r2SCAN+rVV10 predicts that the silver tantalum telluride Ag₃TaTe₄ (P-43m, cubic) has a bulk modulus of 22 GPa. DFT (r2SCAN) predicts that intermetallic SrNi₂Rh₃ (P6/mmm, hexagonal) has a mean Bader basin volume (Sr) of 16.5 Å³, a mean Bader basin volume (Ni) of 12.6 Å³ and a mean Bader basin volume (Rh) of 18.2 Å³. DFT (r2SCAN) gives the actinium manganese nitride Ac₂MnN₄ (P2₁/m, monoclinic) a states at the Fermi level per eV per atom of its element (Mn 3d) of 1.03, a states at the Fermi level per eV per atom of its element (Ac 6d) of 0.12, a states at the Fermi level per eV per atom of its element (Ac 5f) of 0.048 and a states at the Fermi level per eV per atom of its element (N 2p) of 0.25. DFT (r2SCAN) gives ReP3 (Pnma) a volume of 15.5 Å³/atom.